Simulation summary

## triclinic C6H7BrClN (P-1)
r2SCAN+rVV10 results
absolute value of the nuclear quadrupole coupling constant of bromine: 43.4 MHz
highest nuclear quadrupole resonance frequency of bromine: 24.4 MHz
principal component of the electric field gradient at the chlorine site: 35.4 ×10²¹ V/m²
Cl quadrupolar asymmetry parameter η_Q: 0.15
absolute value of the nuclear quadrupole coupling constant of chlorine: 69.9 MHz
highest nuclear quadrupole resonance frequency of chlorine: 35.1 MHz

## tetragonal LaTi2Pt2 (I4/mmm)
r²SCAN results
absolute value of the nuclear quadrupole coupling constant of titanium: 15.8 MHz
highest nuclear quadrupole resonance frequency of titanium: 3.38 MHz

## hexagonal YRhCu (P-6m2)
r²SCAN results
absolute value of the nuclear quadrupole coupling constant of copper: 24.5 MHz
highest nuclear quadrupole resonance frequency of copper: 12.3 MHz

## LaPd2Zn4 (P42/mnm)
r²SCAN results
absolute value of the nuclear quadrupole coupling constant of palladium: 250 MHz
highest nuclear quadrupole resonance frequency of palladium: 74.8 MHz
principal component of the electric field gradient at the zinc site: 4.80 ×10²¹ V/m²
Zn quadrupolar asymmetry parameter η_Q: 0.20
absolute value of the nuclear quadrupole coupling constant of zinc: 14.2 MHz
highest nuclear quadrupole resonance frequency of zinc: 4.22 MHz

## BaBi(BF4)F6 (Pnma)
r²SCAN results
absolute value of the nuclear quadrupole coupling constant of bismuth: 25.0 MHz
highest nuclear quadrupole resonance frequency of bismuth: 3.94 MHz
principal component of the electric field gradient at the boron site: 0.072 ×10²¹ V/m²
B quadrupolar asymmetry parameter η_Q: 0.02
absolute value of the nuclear quadrupole coupling constant of boron: 0.071 MHz
highest nuclear quadrupole resonance frequency of boron: 0.035 MHz

## rhombohedral Ca3Pd6PtB2 (R-3m)
r²SCAN results
absolute value of the nuclear quadrupole coupling constant of boron: 0.503 MHz
highest nuclear quadrupole resonance frequency of boron: 0.251 MHz

## monoclinic Rb2KNaBr4 (P2/m)
r2SCAN+rVV10 results
absolute value of the nuclear quadrupole coupling constant of sodium: 0.437 MHz
highest nuclear quadrupole resonance frequency of sodium: 0.219 MHz

## RbAg2NbSe4 (Ama2)
r2SCAN+rVV10 results
absolute value of the nuclear quadrupole coupling constant of niobium: 12.1 MHz
highest nuclear quadrupole resonance frequency of niobium: 2.02 MHz

## triclinic NaCaFe2Si4O12 (P1)
r2SCAN+U results
absolute value of the nuclear quadrupole coupling constant of calcium: 4.48 MHz
highest nuclear quadrupole resonance frequency of calcium: 0.926 MHz

## orthorhombic BaMgZnV2O8 (Iba2)
r²SCAN results
absolute value of the nuclear quadrupole coupling constant of magnesium: 4.14 MHz
highest nuclear quadrupole resonance frequency of magnesium: 1.18 MHz
principal component of the electric field gradient at the zinc site: -2.43 ×10²¹ V/m²
Zn quadrupolar asymmetry parameter η_Q: 0.50
absolute value of the nuclear quadrupole coupling constant of zinc: 7.18 MHz
highest nuclear quadrupole resonance frequency of zinc: 2.06 MHz

## SrAc2H4S2 (I4/mmm)
r²SCAN results
absolute value of the nuclear quadrupole coupling constant of sulfur: 1.02 MHz
highest nuclear quadrupole resonance frequency of sulfur: 0.510 MHz

## Na5CuO2(OH)2 (Pnma)
r²SCAN results
absolute value of the nuclear quadrupole coupling constant of hydrogen: 0.312 MHz
highest nuclear quadrupole resonance frequency of hydrogen: 0.235 MHz

## SrMg3TiN4 (I41/a)
r²SCAN results
absolute value of the nuclear quadrupole coupling constant of titanium: 28.7 MHz
highest nuclear quadrupole resonance frequency of titanium: 5.87 MHz

## SrZrNi2As2 (P63/mmc)
r²SCAN results
absolute value of the nuclear quadrupole coupling constant of zirconium: 3.22 MHz
highest nuclear quadrupole resonance frequency of zirconium: 0.966 MHz
principal component of the electric field gradient at the nickel site: 3.18 ×10²¹ V/m²
Ni quadrupolar asymmetry parameter η_Q: 0.00
absolute value of the nuclear quadrupole coupling constant of nickel: 12.4 MHz
highest nuclear quadrupole resonance frequency of nickel: 6.22 MHz

## trigonal NaLiGeF6 (P312)
r²SCAN results
absolute value of the nuclear quadrupole coupling constant of lithium: 0.010 MHz
highest nuclear quadrupole resonance frequency of lithium: 0.005 MHz
principal component of the electric field gradient at the germanium site: 0.78 ×10²¹ V/m²
Ge quadrupolar asymmetry parameter η_Q: 0.00
absolute value of the nuclear quadrupole coupling constant of germanium: 3.72 MHz
highest nuclear quadrupole resonance frequency of germanium: 0.619 MHz

## SrRu2BP (I4mm)
r²SCAN results
absolute value of the nuclear quadrupole coupling constant of ruthenium: 137 MHz
highest nuclear quadrupole resonance frequency of ruthenium: 40.9 MHz
principal component of the electric field gradient at the boron site: 1.94 ×10²¹ V/m²
B quadrupolar asymmetry parameter η_Q: 0.00
absolute value of the nuclear quadrupole coupling constant of boron: 1.90 MHz
highest nuclear quadrupole resonance frequency of boron: 0.950 MHz

## orthorhombic CsMgInF6 (Imma)
r²SCAN results
absolute value of the nuclear quadrupole coupling constant of magnesium: 7.44 MHz
highest nuclear quadrupole resonance frequency of magnesium: 2.23 MHz
principal component of the electric field gradient at the indium site: 7.33 ×10²¹ V/m²
In quadrupolar asymmetry parameter η_Q: 0.71
absolute value of the nuclear quadrupole coupling constant of indium: 137 MHz
highest nuclear quadrupole resonance frequency of indium: 21.9 MHz

## Y3SbAs2 (P-3m1)
r2SCAN+rVV10 results
absolute value of the nuclear quadrupole coupling constant of arsenic: 4.63 MHz
highest nuclear quadrupole resonance frequency of arsenic: 2.32 MHz

## tetragonal BaCaGe (P4/nmm)
r²SCAN results
absolute value of the nuclear quadrupole coupling constant of calcium: 0.859 MHz
highest nuclear quadrupole resonance frequency of calcium: 0.184 MHz
principal component of the electric field gradient at the germanium site: 1.03 ×10²¹ V/m²
Ge quadrupolar asymmetry parameter η_Q: 0.00
absolute value of the nuclear quadrupole coupling constant of germanium: 4.89 MHz
highest nuclear quadrupole resonance frequency of germanium: 0.814 MHz

## orthorhombic In3AsSe2S (Pmn21)
r2SCAN+rVV10 results
absolute value of the nuclear quadrupole coupling constant of sulfur: 14.8 MHz
highest nuclear quadrupole resonance frequency of sulfur: 7.42 MHz

## triclinic KLiAg2Cl6 (P1)
r2SCAN+rVV10 results
absolute value of the nuclear quadrupole coupling constant of lithium: 0.070 MHz
highest nuclear quadrupole resonance frequency of lithium: 0.036 MHz

## tetragonal Ni2MnGe (P4/mmm)
r²SCAN results
absolute value of the nuclear quadrupole coupling constant of manganese: 35.7 MHz
highest nuclear quadrupole resonance frequency of manganese: 10.7 MHz
principal component of the electric field gradient at the germanium site: 2.95 ×10²¹ V/m²
Ge quadrupolar asymmetry parameter η_Q: 0.55
absolute value of the nuclear quadrupole coupling constant of germanium: 14.0 MHz
highest nuclear quadrupole resonance frequency of germanium: 2.27 MHz

## LaTiAlGe2 (I-4m2)
r²SCAN results
absolute value of the nuclear quadrupole coupling constant of titanium: 18.6 MHz
highest nuclear quadrupole resonance frequency of titanium: 3.99 MHz
principal component of the electric field gradient at the aluminum site: 1.98 ×10²¹ V/m²
Al quadrupolar asymmetry parameter η_Q: 0.00
absolute value of the nuclear quadrupole coupling constant of aluminum: 7.01 MHz
highest nuclear quadrupole resonance frequency of aluminum: 2.10 MHz

## orthorhombic SrCaCu3 (Cmcm)
r²SCAN results
absolute value of the nuclear quadrupole coupling constant of calcium: 0.925 MHz
highest nuclear quadrupole resonance frequency of calcium: 0.198 MHz